rhombohedral Ta2V3Os(10-11) (space group R-3m)
functional: DFT-r2SCAN
surface energy γ: 3.44 J m-2

monoclinic HgSn3SbP(100) (space group P2_1/m)
functional: r2SCAN+rVV10
surface energy γ: 0.45 J m-2

rhombohedral MoB2(01-15)
functional: DFT-r2SCAN
surface energy γ: 2.93 J m-2

orthorhombic LuNiGa4(112) (space group Cmcm), spin-paired calculation
functional: DFT-r2SCAN
surface energy γ: 1.07 J m-2

hexagonal BaMg6Ag4(10-10) (space group P-6m2)
functional: DFT-r2SCAN
surface energy γ: 0.70 J m-2

Heusler ScPd2Sn(111) (space group Fm-3m)
functional: DFT-r2SCAN
surface energy γ: 1.41 J m-2

monoclinic MgCd2Se2S(110) (space group Cc)
functional: DFT-r2SCAN
surface energy γ: 0.42 J m-2

hexagonal Nb5Ge3C(21-32) (space group P6_3/mcm)
functional: DFT-r2SCAN
surface energy γ: 2.17 J m-2